ordered Rb0.5K0.5NbO3 (P4mm)
functional: r²SCAN
total magnetic moment per atom: 0.00 μB/atom

NaFe(SeO4)2 (C2/m)
functional: r²SCAN
total magnetic moment per atom: 0.00 μB/atom